Simulation summary

We ran HSE06 hybrid DFT on Pb2Ti6O [P-3m1, #164] and found that its computed band gap is 0.00 eV. We ran HSE06 hybrid DFT on dipotassium oxide [P-3m1, #164] and found that its computed band gap is 1.25 eV. When the (11-20) surface of Ta2VO6 [P-31m] (10.3 Å film) is calculated with HSE06 hybrid DFT, the computed band gap is 1.49 eV. We ran r2SCAN meta-GGA on SrPdSi2Ge [C2] and found that its computed band gap is 0.00 eV. We ran DFT (PBEsol) on Ni5Pt3 (110) [P4/mmm, #123] (t_film = 3.8 Å) and found that its computed band gap is 0.00 eV. When CrNb4N5 (001) [I4/m, #87] (t_film = 6.5 Å) is calculated with HSE12s, the computed band gap is 0.00 eV. We ran HSE06 hybrid DFT on ZnBe3O4 (100) [I-42m, #121] (t_film = 4.0 Å) (remark: doubtful: the cells may differ in a second way, such as a distortion that only some of them made, so their differences needn't come from the stated change) and found that its computed band gap is 2.13 eV. We ran HISS on HfGa2CdO6 (11-20) [P-3m1, #164] (t_film = 3.4 Å) and found that its computed band gap is 4.89 eV. When SrEuAg2Cu2Ge4 [C222] is calculated with DFT (PBEsol), the computed band gap is 0.00 eV. We ran HSE06 hybrid DFT on InZnRbAs2 (100) [C2/m, #12] (t_film = 13.5 Å) and found that its computed band gap is 0.92 eV. When Ni5Co4 (100) [I4/mmm, #139] (t_film = 3.7 Å) is calculated with HSE06 hybrid DFT, the computed band gap is 0.00 eV. We ran PBEsol+DMFT on Ru4Mn4Ti4Zr3Hf [P-43m, #215] and found that its computed band gap is 0.00 eV. We ran r2SCAN meta-GGA on the (100) surface of FrNa2P [Pmmn] (7.4 Å film) (remark: doubtful: the gap is so narrow that the bands may be crossed or inverted) and found that its computed band gap is 0.05 eV. When Cs4AsP5 [Cm, #8] is calculated with HSE06 hybrid DFT, the computed band gap is 1.40 eV. We ran HISS+SOC on GaIn5Sb6 [C2, #5] and found that its computed band gap is 0.31 eV. When the (11-20) surface of IrRhNi2Al4 [R-3m] (10.4 Å film) is calculated with DFT (PBEsol), the computed band gap is 0.00 eV. When the (110) surface of FeCo2Ni2 [I4mm] (5.2 Å film) is calculated with HSE06 hybrid DFT, the computed band gap is 0.00 eV. When a film with its surfaces parallel to the (001) planes of Ru6V5Mg (around 13 Å thick, {110} surface in the parent cubic setting) is calculated with HSE03, the computed band gap is 0.00 eV. When V2Ti2Si2C [Cm, #8] is calculated with SG4, the computed band gap is 0.00 eV. We ran rVV10 on Ta3C2N [Ama2, #40] and found that its computed band gap is 0.00 eV. When Mo2As3 (100) [P2_1/m, #11] (t_film = 12.0 Å) is calculated with HSE06 hybrid DFT, the computed band gap is 0.00 eV. When IrBa2O3 (001) [Immm, #71] (t_film = 13.3 Å) is calculated with HSE03, the computed band gap is 0.00 eV. We ran HSE06 hybrid DFT on RuTa2N3 (10-10) [P-62m, #189] (t_film = 8.9 Å) and found that its computed band gap is 0.00 eV. We ran DFT (PBEsol) on Au2ScMgSi2 [P-6m2, #187] and found that its computed band gap is 0.00 eV. When SnCaBa [Pnma, #62] is calculated with optPBE-vdW, the computed band gap is 0.29 eV. When the (11-20) surface of TiPtGa [P63/mmc] (8.7 Å film) is calculated with TM, the computed band gap is 0.00 eV. We ran DFT-LDA on K2RbBr3 [P1, #1] and found that its computed band gap is 4.19 eV. When Zn4PdPt [C2/m, #12] is calculated with HISS, the computed band gap is 0.00 eV. We ran DFT-LDA on V3C (100) [Pmmn, #59] (t_film = 10.4 Å) and found that its computed band gap is 0.00 eV. We ran HSE06 hybrid DFT on ZnAcPO [P4/nmm, #129] and found that its computed band gap is 1.29 eV. We ran vdW-DF-C09 on V4Se3S [Pm, #6] and found that its computed band gap is 0.00 eV. When Al3In2N5 (100) [C2, #5] (t_film = 14.6 Å) is calculated with HSE06 hybrid DFT, the computed band gap is 1.59 eV.